First-principles data

Formula & Space group & Case & Functional & Remark & Result \\
\hline
bare Ru(0001) & - & tricarbonyl(trimethylenemethane)ruthenium adsorbed on a full inhibitor layer of acetylacetone (enol) (bound by Hacac → C5H7O2* + ½ H2; 2.5 per nm²), 1.57 nm² cell & r2SCAN+rVV10 & - & shortest O–H distance between the molecule and an inhibitor (O in the molecule, H in the inhibitor) 2.35 angstrom; Ru height of the precursor above the pristine layer's top heavy atom 0.3 angstrom; Bader net charge of the adsorbate -0.02 e \\
N at the Σ9 (221)[1-10] symmetric tilt grain boundary in bcc Mo & - & one solute atom per 0.89 nm² & r²SCAN & only its sign was checked against measurements & Δ(2γ_int) per solute atom in the Rice-Wang model, solute at its most stable site on either fracture surface (negative = embrittling) -0.02 eV; W$_{sep}$(segregated) − W$_{sep}$(clean), solute at the lowest-energy site on either fracture surface 0.00 J/m^2 \\
amorphous SiO$_2$ with a surface OH concentration of 4.1 × 10¹⁴ cm⁻² & - & etch step (*O)3SiF + HF(g) + HF(g) → (*O)2SiF2 + *OH + HF(g) (HF breaking the Si-O back bond, with a second HF as the proton's relay), reactant-state bonds at one Si centre: r(Si–F) = 1.59 Å, r(Si–O) = 1.60/1.62/1.63 Å, cell area = 1.45 nm² & r2SCAN+rVV10 & one patch of a glass that a learned potential made; one site of one small amorphous model; the reference surface relaxed to a lower form; the surface is metastable, as it has a lower form & interatomic Si-F distance in the activated complex (bond made by the reaction) 1.90 angstrom; interatomic F-H distance in the activated complex (bond made by the reaction) 1.15 angstrom; interatomic O-H distance in the activated complex (bond made by the reaction) 1.18 angstrom; r‡(F-H), shorter of two cleaved bonds 1.14 angstrom; F–H distance at the saddle point, longer of two bonds broken by the reaction 1.16 angstrom; r(Si-O) at the TS, bond broken 1.77 angstrom \\
Nb$_2$N (diniobium nitride) & No. 162 & Ru dissolved, chemical-potential range limited by precipitation of the pure elements or by vacancies forming spontaneously, without other compounds as competing phases & RPBE on r2SCAN geometries & the same calculation in r2SCAN missed its lab check; this route is in doubt & activation energy for Nb-vacancy-mediated diffusion at equilibrium under Nb-rich conditions, referenced to the most stable site 4.97 eV; equilibrium activation energy Q for diffusion via Nb vacancies in the N-rich limit, measured from its lowest-energy site 3.75 eV \\
Rh$_8$Zn$_5$B$_4$ & No. 65 & r²SCAN meta-GGA geometry, axes labelled b, a, c from longest to shortest & r2SCAN with spin–orbit coupling & - & average Fermi velocity 5.79 ×10⁵ m/s \\
Ir(acac) adsorbed on Ir(111) & - & acac: acetylacetonate & rev-vdW-DF2 & this method missed its lab check & formation energy referenced to solid Ir and gas-phase CH$_4$, H$_2$O and H$_2$ 5.50 eV \\
a-In–Ga–Zn–O with cation ratio In:Ga:Zn = 1:4:1 & - & In atom (bonded to 5 O; 3.96 Å from the defect) at an O vacancy (charge +2; the missing O was bonded to 1 In and 2 Ga; nearest metals Ga at 2.1 Å, Ga at 2.3 Å, Ga at 2.5 Å, In at 2.9 Å and Ga at 2.9 Å) & HSE06 on r2SCAN geometries & such values missed their lab check, which had only other elements; a learned potential made the glass & C_Q(¹¹⁵In) -254 MHz \\
chlorinated m-HfO$_2$(-111) with 2.3 terminal and 6.9 bridging Cl per nm² & - & etch step *HfCl3 + HCl(g) → *HfCl3-Cl + H (on 1 O) (HCl splitting its H-Cl bond), surface unit cell of 1.31 nm² & r2SCAN+rVV10 & not checked against measurements; includes the strain of a crowded layer & adsorption energy of the reactant in the initial state, negative when bound -0.28 eV; reaction energy referenced to the separated reactants 0.92 eV \\
aqueous oxidation of the Si-H bond of Si(NH2)3-H (a cluster model of hydrogen-rich nitride or polysilazane) by H2O2 & - & stepwise oxidation mechanism, 3 additional explicit waters, etchant concentration 1 mol/L & PBE0-D3(BJ)/SMD//B3LYP-D4 & this method missed its lab check; the vibrations don't confirm a saddle & Gibbs free energy change at 25 °C from the separated reactants to transition state 1 (Si-O bond-forming step) 50.6 kJ/mol \\
diamond cubic Si & Fd-3m & Al on Si's site next to C on Si's site, in its lowest form at each charge & DD-r2SCAN & - & lowest principal value of the elastic dipole tensor for q = -1, E$_F$ = E$_{VBM}$ (positive = expansive) -12.9 eV; intermediate principal component of the defect elastic dipole in charge state -1, Fermi energy at the valence-band maximum, positive for a defect that expands the host -12.9 eV; largest principal value of the elastic dipole tensor in charge state -1 with the Fermi level at the VBM (positive for lattice expansion) -11.7 eV \\
underdense amorphous InGaZnO$_4$ of density 5.53 g/cm³ & - & In atom (neighbours O at 2.06, 2.08, 2.17 and 2.25 Å; H at 1.88 Å; nearest metal In at 3.09 Å; 1.88 Å from the defect) at an O vacancy holding one H (charge +1; as H on metal; the missing O was bonded to 2 In and 1 Ga; nearest metals In at 2.0 Å, In at 2.2 Å, Ga at 2.9 Å, Ga at 3.1 Å and Zn at 3.2 Å) & r2SCAN ΔSCF & not checked against measurements; a learned potential made the glass; without the cell's charged background, about 0.2 eV higher per unit of positive charge & XPS chemical shift ΔE$_b$ of the In 3d level relative to its mean in the defect-free film 0.15 eV \\
beta-silicon nitride & - & pair made of a nitrogen vacancy and magnesium at the silicon position, charge 0, spin 1/2, on the N site with 3 Si at a mean 1.73 Å, about Cs symmetry, nucleus: N with 3 Si at 1.69 to 1.77 Å, 4.64 Å from the atom with the most spin & r2SCAN on HSE06 geometries & this charge is never the stable one & e²Qq/h (¹⁴N) -1.92 MHz; Voronoi spin population of the atom 0.048 electrons \\
hexagonal La2O3 & P-3m1 & interstitial In, in the lowest form on its migration path & r²SCAN & a rival form or path lies close; not checked against measurements & relaxation volume of the defect with charge +1, electron chemical potential at the VBM 25.0 Å^3; relaxation volume for q = +1, E$_F$ at the CBM 25.2 Å^3 \\
gas-phase BBr$_3$ + AlH(CH$_3$)$_2$ ligand-exchange product complex before dissociation into BHBr$_2$ and Al(CH$_3$)$_2$Br & - & singlet state & PBE0-D3(BJ)//ωB97X-D3(BJ) & not checked against measurements & enthalpy change from the free reactants at 298 K -168.8 kJ/mol \\
third saddle point along the reaction coordinate for Ge–Si cleavage by HF$_2$⁻ in water (SiGe modeled as a Ge(SiH$_3$)F$_2$-SiH$_3$ cluster) & - & 3 further explicit waters, etchant at 1 mol/L, associative path; at this point: Ge-F forms and H transfer & ωB97M-V/SMD//B3LYP-D4 & - & Ge(central)–Si(leaving) Wiberg index 0.86; IAO charge on the central Ge atom 1.11 e; partial charge on the leaving silicon from intrinsic atomic orbital analysis 0.29 e; Wiberg bond order (WBO) of the forming germanium–fluorine bond 0.46 \\
OsAl & No. 221 & chlorine at the aluminum position & PBEsol + defect scattering theory & not checked against measurements; spin-orbit coupling would change it & specific residual resistivity (dilute limit) 2.45 μΩ cm per at.% \\
reaction [Co(NH$_3$)$_4$(H$_2$O)$_2$]³⁺ ⇌ [Co(NH$_3$)$_4$(OH)(H$_2$O)]²⁺ + H⁺ in aqueous solution & - & - & ωB97M-V/C-PCM//B3LYP-D4 with no outer waters and a literature proton hydration energy & the same calculation in ωB97M-V/SMD missed its lab check & ionisation constant pKa at 25 °C -4.1 \\
gas-phase dissociative electron attachment e⁻ + PCl2(NEtMe) → PCl2⁻ + NEtMe & - & - & ωB97M-V//ωB97X-D3(BJ) & not checked against measurements & reaction threshold energy from thermochemistry at 0 K 1.49 eV \\
short-circuited Mo(110)/Hf$_{0.5}$Zr$_{0.5}$O$_2$(001)/Mo(110) capacitor with a polar Pca2_1 film & - & 8 cation planes thick, ordered alloy, bcc Mo strained to fit the film, abrupt single-domain model, polarization counted from cubic fluorite, polarized from bottom to top, with one O vacancy between cation planes 3 and 4 from the bottom, on a site that is threefold in the bulk, one per 79 Å², neutral cell & LDA on r2SCAN+rVV10 geometries & not checked against measurements; the defect is spread over several sites; includes a change in the film far from the defect & uncorrected vacancy formation energy referenced to O$_2$ at 0 K 6.32 eV \\
Co(iPr-dad)2 adsorbed on Al/Co-terminated CoAl(110) & - & iPr-dad: 1,4-diisopropyl-1,4-diazabutadiene & rev-vdW-DF2 & - & zero-point energy change on adsorption (ΔZPE) -0.05 eV; sum of net atomic Bader charges over the adsorbate -0.89 e; adsorption-induced work function change at a coverage of one adsorbate per 1.6 nm² -1.51 eV; highest unscaled harmonic adsorbate frequency ω$_{max}$ 3087 1/cm \\
gas-phase dissociative electron attachment e⁻ + Ti(NH2)(NMe2) → Ti(NMe2)⁻ + NH2 & - & - & B2GP-PLYP-D3(BJ)//ωB97X-D3(BJ) & not checked against measurements; a structure keeps a stray imaginary mode & reaction threshold energy from thermochemistry at 0 K 3.42 eV \\
Al at the Rh(111)/3C-SiC(111) coincidence interface with Si-terminated SiC & - & area per solute 0.75 nm², supercell with 4:3 surface cells, rotation angle 30°, in-plane strains in SiC of 0.7% and 0.7% & PBEsol & the same calculation in r2SCAN missed its lab check; an idealized interface, with no sites tried inside the SiC; the conductor would break within itself first & solute-induced change in the work of separation per solute atom in the Rice-Wang model, solute on the Rh side after fracture (negative = embrittling) -0.18 eV \\
process e⁻ + VO(NH$_2$)$_2$ → VO(NH$_2$) + NH$_2$⁻ (dissociative attachment, gas phase) & - & - & r2SCAN-D4//ωB97X-D3(BJ) & not checked against measurements & reaction threshold energy from thermochemistry at 0 K 3.76 eV \\
the reactant complex of the gas-phase protolysis NbCl5 + HN(CH3)2 → Nb(N(CH3)2)Cl4 + HCl & - & singlet & ωB97X-D3(BJ) & - & entropy with respect to the infinitely separated reactants (298 K, 1 bar) -175.9 J/(mol K); net Hirshfeld charge on the first reactant moiety -0.19 e \\